Within evGW0, Al2Te2Se in Imm2 is found to have a computed band gap E_g of 3.4 eV.